Computed values

formula	symmetry	case	method	remark	surface formation energy [J m-2]
YSc4AlN6 (yttrium scandium aluminum nitride)	C2/m	(100)-oriented surface, 4.7 Å slab	r²SCAN+D3(BJ)	doubtful: the cell's symmetry or starting geometry may have kept it from a lower structure	3.55
Bi2Pd	Fm-3m	(110) surface, 14.3 Å film	DFT-HSE06	doubtful: it includes the strain energy of another functional's geometry	0.57